DFT results

Formula	Symmetry	System	Method	Remark	Result
Pb<sub>4</sub>SnSe<sub>2</sub>Te<sub>3</sub>	Cm	neutral Pb monovacancy (V<sub>Pb</sub>) (site 1 of 4), 30-atom host supercell	HSE06	-	calculated widest gap in the density of states around E<sub>F</sub> 0.547 eV; calculated E<sub>LUMO</sub> − E<sub>HOMO</sub> 0.304 eV
Sr<sub>2</sub>CaLaIr	P4/mmm	neutral Ir monovacancy (V<sub>Ir</sub>), 30-atom supercell, elemental reference states	HSE06	doubtful: it includes the strain energy of another functional's geometry	formation energy 1.0 eV
ZrSnPtSe<sub>4</sub>S<sub>2</sub>	Cm	-	rev-vdW-DF2	-	average volume per atom 23 Å³ per atom
SrZnO<sub>2</sub>	Pnma	(100) facet, 14.5 Å thick film	PBEsol	doubtful: the cells may differ in a second way, such as a distortion that only some of them made, so their differences needn't come from the stated change	γ<sub>surf</sub> 1.2 J m-2
Sr4Cu2Al3	C2/m	(110) surface, 7.8 Å film	BEEF-vdW	-	calculated band gap 0.0 eV
PdTe2	P-3m1	Cr substituting for Pd, 1 in 9	PBEsol	-	density of states N(E) averaged over approximately E<sub>F</sub> ± 0.4 eV 0.466 states/eV per atom; electron spin polarization in an energy window around E<sub>F</sub> 2.10 %; net magnetic moment of the simulation cell (spin only) 2.958 μ_B; largest atomic spin magnetic moment 2.859 μ_B
AuInSn	F-43m	-	PBEsol	-	lowest ω<sub>opt</sub>(Γ) (< 0 if imaginary) 114.0 cm^-1
rhombohedral LiNbO<sub>3</sub>	R3c	neutral F interstitial defect (F<sub>i</sub>), 40-atom supercell, elemental reference states	r²SCAN	-	formation energy 0.3 eV
Sc<sub>5</sub>GeS<sub>5</sub>	-	film, in (100) orientation,, roughly 11 angstroms thick, using the ordered phase's crystallographic axes	HSE06	-	electron work function 3.4 eV
WCoGe	P31m	Sn substituting for Ge (9-fold site), 1 in 9	PBEsol	-	density of states N(E) averaged over approximately E<sub>F</sub> ± 0.4 eV 1.014 states/eV per atom; electron spin polarization in an energy window around E<sub>F</sub> -10.17 %; net magnetic moment of the simulation cell (spin only) 7.396 μ_B; largest atomic spin magnetic moment 0.663 μ_B
Cs<sub>2</sub>Rb<sub>3</sub>CuSb<sub>2</sub>	R3m	-	HSE06	-	E<sub>form</sub> -0.4 eV/atom
Sc<sub>6</sub>MgZnO<sub>2</sub>	Fm-3m	-	HSE06	-	bulk modulus K 98 GPa
Ta<sub>4</sub>FeCu	P4/mcc	Al-on-Fe substitution (Al<sub>Fe</sub>), site fraction 1/4	r²SCAN	-	substitution energy E<sub>sub</sub> -0.5 eV
FeCN<sub>2</sub>	P6<sub>3</sub>/mmc	(11-20) facet, 4.6 Å thick film	r²SCAN	not the ground state	net magnetization 1.0 μB/atom
Y<sub>3</sub>PtAl<sub>3</sub>Ge<sub>2</sub>	P-62m	(10-10) facet, 6.0 Å thick film	HISS+SOC	-	density of states N(E) averaged over approximately E<sub>F</sub> ± 0.2 eV 0.250 states/eV per atom
La12AgAl3	P4/mmm	Cd substituting for Al (site 2 of 2), 1 in 6	r2SCAN+SOC	doubtful: it includes the strain energy of another functional's geometry	substitution energy E<sub>sub</sub> 0.3 eV